Simulation summary

compound & symmetry & system & functional & remark & result \\
\hline
bare TiN(100) against amorphous SiO$_2$ terminated by 4.1 OH per nm² & - & initial uptake of MoOF4 with no inhibitor, precursor gas at 10 Pa & transition-state theory on optB88-vdW//r2SCAN+rVV10 (no better than guessing on published processes) & r2SCAN+rVV10 missed its lab check on sticking probabilities; first steps on ideal surfaces, not a film's selectivity; one patch of a glass that a learned potential made; the slab has a lower form; this approach missed its lab check on selectivity; uptake on TiN(100) may be too high & lg of the uptake rate on TiN(100) relative to that on SiO$_2$, at 250 °C 0.1; lg of the uptake rate on TiN(100) relative to that on SiO$_2$, at 400 °C 0.8; lg of the uptake rate on TiN(100) relative to that on SiO$_2$, at 550 °C 1.5 \\
amorphous In-Ga-Zn oxide (In:Ga:Zn = 1:1:2) & - & Zn atom (bonded to 4 O; 3.21 Å from the defect) at interstitial H (charge -1; as H on metal; nearest metals Zn at 1.8 Å, In at 1.9 Å, Zn at 2.9 Å, Ga at 3.0 Å and Zn at 3.2 Å) & r2SCAN & not checked against measurements; a learned potential made the glass; usually not the lowest form at this charge; without the cell's charged background, about 0.2 eV higher per unit of positive charge; with the core hole its sign may differ & initial-state Zn 1s core-level binding energy shift relative to the Zn average in the defect-free film -0.10 eV; initial-state contribution to the Zn 1s binding energy shift, referenced to the same atom with no defect present -0.02 eV \\
pristine copper (111) substrate & - & C atom (in C4H13AlN; bonded to 2 H, N and C) of reacted AlH3(NEtMe2) (split into C4H13AlN (on Cu) and H (on Cu)), adsorbate coverage of 1.14 per nm² & r2SCAN ΔSCF on r2SCAN+rVV10 geometries & its lab check passed, but had no case like this; other products may be lower; the hole is probably overscreened in this small cell & Fermi-referenced C 1s XPS binding energy calibrated to a single measured peak 286.40 eV \\
Li/P co-substituted wurtzite AlN with cation-site fractions of 4.17% Li and 4.17% P & - & fully relaxed, single Al$_{44}$Li$_2$P$_2$N$_{48}$ SQS & PBEsol & - & ε$_⊥$(0) relative to c at fixed strain 8.58; static dielectric constant parallel to c at constant strain, ε$_∥$^S 10.28 \\
Sc-doped m-ZrO$_2$ (P21/c), 6.25 cat% Sc, with 1.56% compensating O vacancies & - & on a (111) polar-phase template at +1% epitaxial strain, in its own energetically favored orientation, one Zr$_{30}$Sc$_2$O$_{63}$ quasirandom configuration & HSE06 on r2SCAN+rVV10 geometries & not checked against measurements & calculated band-gap energy (counting any defect levels) 5.0 eV \\
Sb-substituted 4H-SiC (P63mc, dopant concentration 7.6×10²⁰ cm⁻³, 1.56% of C positions) & - & charge-neutral periodic doping, hexagonal site bonded to 4 silicon atoms, cell fixed to the undoped r2SCAN lattice, dopant site symmetry 3m, no spin-orbit interaction & r2SCAN & the same calculation in HSE06 missed its lab check; another form is close in energy, and other methods may prefer it & optical effective mass of electrons m*$_{opt}$ 0.427 m_e; ω$_p$ (unscreened) 1.56 eV \\
hafnon (hafnium silicate) & - & B atom occupying a Si lattice site & DD-RSH-CAM & this method missed its lab check on levels & FWHM at 300 K of the luminescence from electron capture by a centre of charge 0 0.89 eV \\
amorphous In-Ga-Zn oxide (In:Ga:Zn = 4:2:3) & - & O atom (bonded to 1 In and 2 Ga; 2.87 Å from the defect) at an O vacancy (charge 0; the missing O was bonded to 1 In, 1 Ga and 2 Zn; nearest metals Ga at 1.7 Å, Zn at 1.9 Å, Zn at 2.0 Å, In at 2.9 Å and Ga at 3.2 Å) & r2SCAN & such values missed their lab check; a learned potential made the glass & ¹⁷O quadrupolar coupling constant C_Q 4.95 MHz; η$_Q$ 0.53 \\
monoclinic gallium oxide & - & oxygen divacancy ($\mathrm{V_{O}}$–$\mathrm{V_{O}}$), first O site 3-coordinate by Ga, mean 1.87 Å, second O site 3-coordinate by Ga, mean 1.87 Å, spin-only moments 1 μB (charge +1) and 0 μB (charge 0), charge +1 in a higher-lying local minimum & HSE06 & one charge is never the lowest (negative U); the host also self-traps holes; such energies were too low in their lab check & classical (Franck-Condon) emission energy for radiative hole capture at charge 0 0.76 eV; vertical photoionisation energy for hole release from charge state +1 3.33 eV \\
Be-doped m-HfO$_2$ (P21/c), 3.12 cat% Be, with 1.56% compensating O vacancies & - & on a (111) polar-phase template at +2% epitaxial strain, in its own energetically favored orientation, one Hf$_{31}$BeO$_{63}$ quasirandom configuration & r2SCAN+rVV10 & - & volumetric mass density 10.259 g/cm^3; effective infrared-active mode frequency 336 cm^-1 \\
aluminum nitride & - & W interstitial, optimal growth conditions for doping, W at 0 eV on a chemical-potential scale where the pure element is 0 & r2SCAN with HSE06 band edges & a lower state may be missing; the defect may not keep this charge in a larger cell; an unsure finite-size correction; not checked against measurements & formation energy in the +6 charge state with the Fermi level at the valence band maximum 1.73 eV \\
aqueous cleavage of the Si-Si bond of SiH-Si at a corner of a ten-atom cage cut from silicon and capped with H, as on a (111) face (a cluster model of silicon) by water & - & associative pathway in pure water, 3 extra explicit H2O & B3LYP-D4/C-PCM & this method missed its lab check & Gibbs free energy rise ΔG (25 °C, between the two barrier-defining points of ωB97M-V) 156.3 kJ mol⁻¹ \\
β-Si$_3$N$_4$(0001) surface with 6.0 NH$_2$ groups and 6.0 NH groups per nm² & - & etch step (*N)2(*NH)Si(CF3) + HCl(g) → (*N)2(*NH)SiCl + CHF3(g) (HCl replacing CF3), simulation cell of 1.50 nm² & r2SCAN+rVV10 & - & highest occupied energy level of the slab relative to vacuum after the reaction step and removal of any gaseous product -4.51 eV; bottom of the slab's unoccupied states relative to vacuum at the end of the step, with any evolved gas removed -0.60 eV; change in supercell dipole along the outward surface normal, from the pre-reaction surface to the post-reaction surface free of gaseous products 0.10 e Å \\
the reaction HBr* → Br* + H* on Si-terminated NbSi2(10-12) & - & - & rev-vdW-DF2 & this method missed its lab check; the saddle is mainly another motion than the bond's breaking & barrier height from the adsorbed reactant to the transition state 0.10 eV; saddle-point energy with respect to the gaseous reactant -0.17 eV \\
gallium phosphide & - & P vacancy, charge -2, spin 1/2, about C2 symmetry, nucleus: P with 4 Ga at 2.35 to 2.56 Å, 2.56 Å from the atom with the most spin, mean of 2 alike & PBEsol on HSE06 geometries & this charge is never the stable one; the isotropic part lacks core polarization; in a test radical the isotropic part was over 25% off the all-electron value & isotropic ³¹P hyperfine coupling constant 229 MHz; b(³¹P) (A∥ = a + 2b) 10.3 MHz \\
titanium nitride & Fm$\bar{3}$m, no. 225 & W interstitial & r2SCAN & not checked against measurements & E$_{sol}$(W) vs. bulk W 11.76 eV \\
rutile (titanium dioxide) & - & F atom occupying an O lattice site, charge 0, spin 1/2, about Cs symmetry, nucleus: Ti with 5 O at 1.98 to 2.04 Å and 1 F at 2.08 Å, with the most spin & HSE06 & hardly checked against measurements for such a metal; the orbital term is left out, and may be large & dipolar hyperfine constant T for ⁴⁷Ti (A∥ = a$_{iso}$ + 2T) 14.6 MHz \\
Mg/Zr co-substituted wurtzite GaN with cation-site fractions of 12.5% Mg and 12.5% Zr & - & fully relaxed, single Ga$_{36}$Mg$_6$Zr$_6$N$_{48}$ SQS, single domain & LDA & not checked against measurements & stiffness tensor element c$_{11}$ 301 GPa; stiffness tensor element c$_{12}$ 139 GPa; stiffness tensor element c$_{13}$ 116 GPa; stiffness tensor element c$_{33}$ 262 GPa; stiffness tensor element c$_{44}$ 79 GPa \\
CH$_3$ on unpassivated RuAl(110) & - & 1.00 intact molecules per nm² & rev-vdW-DF2 & - & shortest bond length between an C atom of the adsorbate and an Ru atom of the surface 2.29 angstrom \\
gas-phase dissociative electron attachment e⁻ + PHMe2 → PHMe + CH3⁻ & - & - & CCSD(T)//ωB97X-D3(BJ) & not checked against measurements & thermochemical threshold at 0 K 2.99 eV \\
a-InGaZnO$_4$ at a low density of 4.75 g/cm³ & - & Zn atom (bonded to 4 O; 3.57 Å from the defect) at interstitial H (charge +1; as a hydroxyl; nearest metals In at 2.6 Å, In at 2.7 Å, Zn at 3.0 Å, Zn at 3.6 Å and Zn at 3.8 Å) & HSE06 on r2SCAN geometries & such values missed their lab check; a learned potential made the glass & ⁶⁷Zn quadrupolar coupling constant C_Q 27.8 MHz \\
gaseous InMe(NH2) & - & name: amido(methyl)indium & ωB97M-V//ωB97X-D3(BJ) & not checked against measurements & VIE 7.32 eV; ionization energy (adiabatic) 6.20 eV; VEA 1.03 eV \\
bare CoSi$_2$(111) slab whose topmost trilayer is Si–Co–Si & - & Cl atom (in Cl5Si2; bonded to Si; one of 5 alike) of reacted Si2Cl6 (split into Cl5Si2 (on Co) and Cl (on Co and Si)), adsorbate coverage of 0.91 per nm² & r2SCAN ΔSCF on r2SCAN+rVV10 geometries & not checked against measurements; other products may be lower & initial-state contribution to the Cl 2p3/2 core-level shift relative to Cl bonded to Si in gas-phase Si$_2$Cl$_6$, with the work function of the adsorbate-free surface added -0.61 eV \\
the aqueous cleavage of the Si-Ge bond of Si(OSiH3)3-GeH3 (a cluster model of SiGe under its native oxide) by OH⁻ & - & 3 further explicit waters, etchant at 1 mol/L, associative path & ωB97M-V/C-PCM//B3LYP-D4 & this method missed its lab check & Gibbs free energy of the reactant complex relative to the separated reactants at 25 °C 44.2 kJ mol⁻¹; Gibbs free energy change at 25 °C from the separated reactants to transition state 1 (Si-O bond-forming step) 41.8 kJ mol⁻¹; relative Gibbs energy of intermediate 1 (adduct, 25 °C, separated reactants = 0) -6.2 kJ mol⁻¹; Gibbs free energy change ΔG on going from the separated reactants to the second TS (Si–Ge scission) at 25 °C 2.3 kJ mol⁻¹; Gibbs free energy of the second intermediate (bond cleaved, new group on the central atom) relative to the separated reactants at 25 °C -48.4 kJ mol⁻¹; Gibbs energy ΔG of transition state 3 (hydrogen transfer step) with respect to infinitely separated reactants at 25 °C -37.6 kJ mol⁻¹ \\